DFT results

Within SCAN, Pb4Zr2HfTiO12 [Amm2] (remark: doubtful: it includes the strain energy of another functional's geometry) is found to have a ΔH_mix relative to Pb2ZrTiO6 (Pmm2) and Pb2ZrHfO6 (Pmm2) of 4.373 meV per atom.